First-principles data

Ag3 As2 Fr1 Rb2 (space group #166) was studied in HSE06, where its average volume per atom equals 32.1 Å³ per atom.